According to r2SCAN+U+rVV10, tetragonal MnSr₂O₃Br (space group No. 129) has a reflectance (450 nm) of 10 %, a reflectance (550 nm) of 10 %, a reflectance (633 nm) of 11 % and a reflectance (650 nm) of 11 %. According to r²SCAN, MgMo2Si2 (space group P4/mbm) has a reflectance (450 nm) of 45 %, a reflectance (550 nm) of 48 %, a reflectance (633 nm) of 52 % and a reflectance (650 nm) of 52 %. At the r²SCAN level, tetragonal Zn₂Mg₉Y (space group No. 141) shows a reflectance (450 nm) of 75 %, a reflectance (550 nm) of 74 %, a reflectance (633 nm) of 74 % and a reflectance (650 nm) of 75 %. According to r²SCAN, hexagonal SnAg₅Mg₃ (space group No. 193) has a reflectance (450 nm) of 75 %, a reflectance (550 nm) of 77 %, a reflectance (633 nm) of 78 % and a reflectance (650 nm) of 78 %. At the r²SCAN level, Sc4MgC2S (space group P-6m2) shows a reflectance (450 nm) of 37 %, a reflectance (550 nm) of 40 %, a reflectance (633 nm) of 38 % and a reflectance (650 nm) of 38 %. At the r²SCAN level, hexagonal TlMgLi (space group No. 194) shows a reflectance (450 nm) of 71 %, a reflectance (550 nm) of 67 %, a reflectance (633 nm) of 76 % and a reflectance (650 nm) of 77 %. At the r²SCAN level, orthorhombic PtPd₃Fe₂ (space group No. 65) shows a reflectance (450 nm) of 63 %, a reflectance (550 nm) of 63 %, a reflectance (633 nm) of 63 % and a reflectance (650 nm) of 64 %. According to r²SCAN, GdAl3C3 (space group P63/mmc) has a reflectance (450 nm) of 30 %, a reflectance (550 nm) of 32 %, a reflectance (633 nm) of 32 % and a reflectance (650 nm) of 32 %. According to r²SCAN, BaAu4Zn6 (space group P-6m2) has a reflectance (450 nm) of 73 %, a reflectance (550 nm) of 77 %, a reflectance (633 nm) of 78 % and a reflectance (650 nm) of 78 %. According to r²SCAN, trigonal In₃Pd₄Mg₂ (space group No. 164) has a reflectance (450 nm) of 50 %, a reflectance (550 nm) of 41 %, a reflectance (633 nm) of 47 % and a reflectance (650 nm) of 54 %. At the r²SCAN level, hexagonal Al₃AuSr₃Ge₂ (space group No. 189) shows a reflectance (450 nm) of 53 %, a reflectance (550 nm) of 61 %, a reflectance (633 nm) of 56 % and a reflectance (650 nm) of 55 %. According to r²SCAN, Ni2ZnAs (space group P21/c) has a reflectance (450 nm) of 48 %, a reflectance (550 nm) of 50 %, a reflectance (633 nm) of 54 % and a reflectance (650 nm) of 54 %. At the r2SCAN+rVV10 level, hexagonal AuAgSr₂As₂ (space group No. 187) shows a reflectance (450 nm) of 49 %, a reflectance (550 nm) of 47 %, a reflectance (633 nm) of 38 % and a reflectance (650 nm) of 37 %. According to r²SCAN, tetragonal SnMgTb (space group No. 139) has a reflectance (450 nm) of 43 %, a reflectance (550 nm) of 45 %, a reflectance (633 nm) of 45 % and a reflectance (650 nm) of 44 %. According to r²SCAN, tetragonal InNi₄Ca₂Sb₃ (space group No. 115) has a reflectance (450 nm) of 31 %, a reflectance (550 nm) of 45 %, a reflectance (633 nm) of 52 % and a reflectance (650 nm) of 51 %. At the r²SCAN level, tetragonal Al₄PdBa₂Si₃ (space group No. 115) shows a reflectance (450 nm) of 54 %, a reflectance (550 nm) of 48 %, a reflectance (633 nm) of 49 % and a reflectance (650 nm) of 49 %.